- rutile-structured TiO2 with Ti-site co-substitution of 1 Ga and 1 P per 16-f.u. supercell, space group P1, lowest-energy configuration sampled, fully relaxed at zero pressure, a ≤ b in the parent rutile frame: PBEsol on r2SCAN+rVV10 geometries (remark: not checked against measurements; the rutile cell can't hold a distortion that may lower it) ⟨Z*aa⟩ of Ga 3.78 e, bb component of the Born effective charge tensor averaged over Ga sites 3.83 e, site-averaged BEC of Ga along c 3.97 e, ⟨Z*aa⟩ of O -2.76 e, bb component of the Born effective charge tensor averaged over O sites -2.79 e, site-averaged BEC of O along c -3.41 e